crystal  symmetry  functional  result
ZrTe4  P4/mcc  PBEsol with spin–orbit coupling  plasma energy ħω_p 2.2 eV; RMS Fermi speed 0.44 ×10⁶ m/s; D(EF) including both spins 0.31 per eV per atom; electron–phonon coupling constant λ 0.28; electron-phonon coupling parameter for transport 0.31; phonon energy ħω where cumulative λtr(ω) reaches λtr/2 12 meV
CaNiGe  P4/nmm  r²SCAN  plasma energy ħω_p 4.2 eV; RMS Fermi speed 0.43 ×10⁶ m/s; electron–phonon coupling-weighted log-average phonon energy ħω_log 13 meV; Allen–Dynes root-mean-square phonon frequency ω2 16 meV; Eliashberg function moment 2∫ω α²F(ω) dω 120 meV²; energy below which phonons contribute 50% of the EPC constant λ 11 meV
Ti3Se2  I4/mmm  r²SCAN  plasma frequency along the a axis 3.5 eV; plasma energy along the c axis 0.52 eV
PtGa  P213  r²SCAN  plasma energy ħω_p 3.3 eV; RMS Fermi speed 0.55 ×10⁶ m/s; D(EF) including both spins 0.20 per eV per atom; electron–phonon coupling constant λ 0.25; electron-phonon coupling parameter for transport 0.26; phonon energy ħω where cumulative λtr(ω) reaches λtr/2 10 meV
CaMg2Au  Cmcm  PBEsol with spin–orbit coupling  plasma energy ħω_p 4.1 eV; RMS Fermi speed 0.57 ×10⁶ m/s; electron–phonon coupling-weighted log-average phonon energy ħω_log 14 meV; Allen–Dynes root-mean-square phonon frequency ω2 18 meV; Eliashberg function moment 2∫ω α²F(ω) dω 80 meV²; energy below which phonons contribute 50% of the EPC constant λ 17 meV
dimanganese arsenide (Mn2As)  P4/nmm  PBEsol  plasma energy ħω_p per spin 1.1 eV; per-spin electronic density of states D(EF) 0.24 per eV per atom; electron–phonon coupling constant λ for each spin channel 0.36; λtr (each spin) 0.36
orthorhombic nickel germanide  -  r²SCAN  plasma energy ħω_p 5.1 eV; RMS Fermi speed 0.69 ×10⁶ m/s; D(EF) including both spins 0.28 per eV per atom; electron–phonon coupling constant λ 0.22; electron-phonon coupling parameter for transport 0.26; phonon energy ħω where cumulative λtr(ω) reaches λtr/2 18 meV
Sr5Zn3  P4/mmm  r²SCAN  plasma energy ħω_p 3.8 eV; RMS Fermi speed 0.52 ×10⁶ m/s; electron–phonon coupling-weighted log-average phonon energy ħω_log 9.4 meV; Allen–Dynes root-mean-square phonon frequency ω2 10 meV; Eliashberg function moment 2∫ω α²F(ω) dω 33 meV²; energy below which phonons contribute 50% of the EPC constant λ 9.7 meV
Sc4Bi3Se  Cmmm  r²SCAN  plasma frequency along the a axis 3.1 eV; ħω_p,b 3.2 eV; plasma energy along the c axis 3.3 eV
YNi4Si  Cmmm  r²SCAN  plasma energy ħω_p 4.4 eV; RMS Fermi speed 0.42 ×10⁶ m/s; D(EF) including both spins 0.58 per eV per atom; electron–phonon coupling constant λ 0.27; electron-phonon coupling parameter for transport 0.27; phonon energy ħω where cumulative λtr(ω) reaches λtr/2 20 meV
Sc2Ga2Te  R-3m  r²SCAN  plasma frequency along the a axis 2.4 eV; plasma energy along the c axis 2.4 eV
ScMo2AlC2 MAX phase  -  r²SCAN  plasma energy ħω_p 2.8 eV; RMS Fermi speed 0.27 ×10⁶ m/s; D(EF) including both spins 0.52 per eV per atom; electron–phonon coupling constant λ 0.61; electron-phonon coupling parameter for transport 0.65; phonon energy ħω where cumulative λtr(ω) reaches λtr/2 22 meV